Computed values

DFT (PBEsol) gives orthorhombic HgCuMgO3 (Pmm2) (at 12 GPa) a density of states within about 0.4 eV of the Fermi level of 0.420 states/eV per atom. LAK predicts that monoclinic GaAl3PSb3 (Cm) has a volume of 28 Å³ per atom. r2SCAN+rVV10 gives rhombohedral cadmium chloride (R-3m) a bulk modulus of 24 GPa. DFT (PBE) gives cubic TiPtSi (F-43m) (-0.8% (001) biaxial strain) a volume of 17 Å³ per atom. MACE-MPA-0+D3(BJ) (machine-learned potential) gives tetragonal KScSn2O6 (P4/mmm) (remark: without LO-TO splitting) a highest zone-center phonon frequency of 809 cm⁻¹. DFT (r2SCAN) predicts that PtCuAl4 (Cmmm) (at 3 GPa) has a calculated band gap of 0.0 eV. HSE03 predicts that a sheet of Zr2Pt2S4Te3Se (remark: doubtful: this k-mesh is coarse for a metal) has a work function of 4.5 eV. DFT (PBE) gives MgZnO2 (P3m1) a density of 4.117 g/cm³, a mean distance to the nearest neighbour of 1.996 Å, a lattice constant a of 3.298 Å, a lattice constant c of 15.63 Å and a mean distance from the Mg site to its 4 nearest neighbours of 1.992 Å. DFT (PBEsol) predicts that orthorhombic zirconia (Pca21) (at 7.5 GPa) (remark: without LO-TO splitting) has a highest zone-center phonon frequency of 737 cm⁻¹. Experiment gives ZrO2 (monoclinic, P21/c) at ambient pressure a highest zone-centre phonon of 757 cm⁻¹ (highest Raman-active mode, Raman spectroscopy). PET-OMat-S (machine-learned potential) gives trigonal Ni5Te8 (P-3m1) (+0.8% (11-20) biaxial strain) a volume of 22 Å³ per atom. DFT (PBE) predicts that cubic CeZr3 (Pm-3m) has a bulk modulus of 74 GPa. DFT (PBEsol) predicts that trigonal ZrTa5C6 (P-3m1) has a density of states within about 0.4 eV of the Fermi level of 0.297 states/eV per atom. SevenNet-l3i5 (machine-learned potential) gives orthorhombic CrFeNi2 (Pmmm) (-0.8% (001) biaxial strain) a volume of 11 Å³ per atom. MACE-MPA-0 (machine-learned potential) gives monoclinic VCrB7C (Pm) (+0.75% (001) biaxial strain) a volume of 8 Å³ per atom. PET-OMat-S (machine-learned potential) predicts that Mn2PtNi5 (Pmmm) has a formation energy of -0.2 eV per atom. hybrid DFT (HSE06) predicts that rhombohedral Mn3Cr3O8 (R-3m) (remark: not the ground state) has a net magnetic moment of 1.6 μB per atom. GFN1-xTB (tight binding) predicts that B1 indium nitride has a bulk modulus of 123 GPa. Measurements on it find a bulk modulus of 163 GPa (rock-salt, high-pressure phase, zero-pressure value, energy-dispersive XRD). MACE-MPA-0 (machine-learned potential) predicts that Ta3Mo2C5 (Immm) (+1% biaxial strain in the (100) plane) has a volume of 11 Å³ per atom. hybrid DFT (HSE06) gives orthorhombic Na2Ge2Se5 (Cmcm) (under uniaxial strain of -0.8% in the [010] direction) a calculated band gap of 2.6 eV. PET-OMat-S (machine-learned potential) gives NiAs-type aluminum phosphide (+1% equibiaxial strain in (0001), other strain components zero) (remark: without LO-TO splitting) a highest zone-center phonon frequency of 390 cm⁻¹. PET-MAD-S 1.6 (machine-learned potential) gives hexagonal Au2CuSn3 (P63/mcm) (+2% (0001) biaxial strain) a volume of 22 Å³ per atom. DFT (r2SCAN) gives L12 Ni3Ga a volume of 11 Å³ per atom. DFT (PBE) gives BaSrF4 (Imma) a density of 4.470 g/cm³, a mean distance to the nearest neighbour of 2.576 Å, a lattice constant a of 8.594 Å, a lattice constant b of 12.12 Å and a lattice constant c of 8.587 Å. r2SCAN+rVV10 gives tetragonal InGe2TaO6 (P4/mmm) a mean electron effective mass of 0.28 electron masses.